Calculated properties

CH<sub>3</sub>O adlayer on Al-terminated Ni<sub>2</sub>Al<sub>3</sub>(10-11), cell cross-section 1.21 nm^2 by rev-vdW-DF2 (remark: the surface itself rearranges; at best metastable in rev-vdW-DF2; the program warned about an electronic state; may be far too high, as forms that rebuild the surface were set aside) -> work function (12.4 per nm²) 2.15 eV, mean Bader charge per adsorbate (12.4 per nm²) -0.92 e
initially bare Ag(111), after adsorbing 10.4 Br per nm², 0.86 nm² cell by RPBE//r2SCAN+rVV10 (remark: a rebuilt layer, which a real surface needn't reach; r2SCAN+rVV10 missed its lab check on level shifts) -> work function 5.89 eV, change in work function from the unmodified surface 1.63 eV
bare Ru(10-10) following hydrogen adsorption, 8.7 × 10¹⁴ cm⁻² H added, 0.92 nm^2 surface supercell by rev-vdW-DF2//r2SCAN+rVV10 (remark: its electronic state is in doubt; r2SCAN+rVV10 missed its lab check on level shifts; r2SCAN+rVV10's magnetism here may be an artefact) -> work function 5.73 eV, change in work function from the unmodified surface 0.72 eV